DFT results

Al(CH₃)₃I* dissociating to Al(CH₃)₃* + I* on Al/Cu-terminated η2-CuAl(001) (b < c < a) | RPBE//rev-vdW-DF2 (remark: this method puts whole depositions too far uphill) | ΔE_rxn (species adsorbed separately): -0.25 eV